According to a collision-limit estimate on ωB97M-V//PBE0-D3(BJ), the gas-phase reaction BeI2 → BeI + I (remark: not checked against measurements) has a log10 of an upper bound on the high-pressure rate constant in s⁻¹ (200 °C) of -26.2, a log10 of an upper bound on the high-pressure rate constant in s⁻¹ (300 °C) of -18.8 and a log10 of an upper bound on the high-pressure rate constant in s⁻¹ (400 °C) of -13.6.
According to DFT (r2SCAN), an O atom (bonded to 3 In and 1 Zn; 3.45 Å from the defect) at an O vacancy holding two H (charge +2; as one H on metal and a hydroxyl; the missing O was bonded to 2 In, 1 Ga and 1 Zn; nearest metals In at 1.6 Å, Ga at 2.4 Å, In at 2.5 Å, Zn at 2.8 Å and In at 3.7 Å) in amorphous In-Ga-Zn-O (In:Ga:Zn = 4:1:1) (remark: not checked against measurements; a learned potential made the glass; without the cell's charged background, about 0.2 eV higher per unit of positive charge; with the core hole its sign may differ) has an initial-state O 1s binding-energy shift (relative to its element's mean in the defect-free film) of 0.36 eV and an initial-state O 1s binding-energy shift (relative to the same atom without the defect) of 0.23 eV.
At the RPBE ΔSCF on r2SCAN+rVV10 geometries level, a surface Ru atom (bonded to 9 Ru, and to O and C of the adsorbate; level with the adsorbate-free surface's top heavy atom; one of 3 alike) beside intact adsorbed tricarbonyl(1,3-cyclohexadiene)ruthenium on clean Ru(0001) surface (coverage = 0.99/nm2) (remark: its lab check passed, but had no case like this; at best metastable, as a reacted form is lower) shows a core-level Ru 3d5/2 binding energy (from the Fermi level, calibrated to one measured line) of 279.94 eV and a core-level Ru 3d5/2 binding-energy shift (relative to the substrate's own line) of -0.06 eV.
According to HSE06 on r2SCAN geometries, an O atom (bonded to 1 In, 1 Ga and 2 Zn; 3.50 Å from the defect) at an O vacancy (charge +2; the missing O was bonded to 1 In and 3 Zn; nearest metals Zn at 2.0 Å, In at 2.3 Å, Zn at 2.4 Å, Zn at 2.5 Å and In at 3.6 Å) in amorphous In-Ga-Zn oxide (In:Ga:Zn = 5:1:6) (remark: such values missed their lab check; a learned potential made the glass) has a quadrupole coupling C_Q of ¹⁷O of -3.63 MHz.